First-principles data

1. HfZr2N (C2): DFT-PBEsol electronic DOS in a window of about ±0.4 eV centered on the Fermi energy 0.685 states/eV per atom, Voigt–Reuss–Hill shear modulus 69.90 GPa, Hill-averaged Young's modulus 181.4 GPa, highest Gamma-point phonon wavenumber of the calculated cell 520.9 1/cm, ΔE_mix vs. P6322 Hf3N and P6322 Zr3N 0.7 meV atom⁻¹, Poisson's ratio from the Hill-averaged bulk and shear moduli 0.297
2. Nb2AgCl12 (P-1): rVV10 (remark: doubtful: the average over energy may be far from the value at the Fermi level itself, and can even change the other way) electronic DOS in a window of about ±0.4 eV centered on the Fermi energy 0.236 states/eV per atom
3. Ba6NaCd2In3 (Immm), ε_biax = +1% in the (010) plane: DFT (r2SCAN) electronic DOS in a window of about ±0.4 eV centered on the Fermi energy 0.789 states/eV per atom, strain energy 0.946 meV atom⁻¹, mean in-plane stress σ∥ (positive = tensile) 0.332 GPa
4. Ir2CoNiCu2Al6 (I4mm): DFT (r2SCAN) electronic DOS in a window of about ±0.4 eV centered on the Fermi energy 0.277 states/eV per atom, highest Gamma-point phonon wavenumber of the calculated cell 411.8 1/cm, ΔE_mix vs. P4mm IrCoCuAl3 and P4mm IrNiCuAl3 11.56 meV atom⁻¹
5. TaAu (Pm-3m), 1 + 1 superlattice: SCAN electronic DOS in a window of about ±0.4 eV centered on the Fermi energy 1.046 states/eV per atom
6. ScNi4In (Cmmm): DFT-PBEsol electronic DOS in a window of about ±0.4 eV centered on the Fermi energy 0.838 states/eV per atom, highest Gamma-point phonon wavenumber of the calculated cell 354.3 1/cm
7. A15 chromium: LDA (VWN) electronic DOS in a window of about ±0.4 eV centered on the Fermi energy 0.860 states/eV per atom
8. MgLaY (I4mm), shear strain of +1.12% between the [110] and [001] directions: HSE12 electronic DOS in a window of about ±0.4 eV centered on the Fermi energy 0.911 states/eV per atom, strain energy 0.406 meV atom⁻¹, shear stress component 0.373 GPa
9. La2Cu (Pnnm): WC electronic DOS in a window of about ±0.4 eV centered on the Fermi energy 1.588 states/eV per atom
10. BaSrCu3O5 (Amm2): hybrid DFT (HSE06) electronic DOS in a window of about ±0.4 eV centered on the Fermi energy 0.214 states/eV per atom, ΔE_mix vs. Cmmm Sr2Cu3O5 and Cmmm Ba2Cu3O5 13.12 meV atom⁻¹
11. Ta3Si2 (P4/mbm): optB88-vdW electronic DOS in a window of about ±0.4 eV centered on the Fermi energy 0.532 states/eV per atom
12. W2RuCuAl8 (P312): WC electronic DOS in a window of about ±0.4 eV centered on the Fermi energy 0.611 states/eV per atom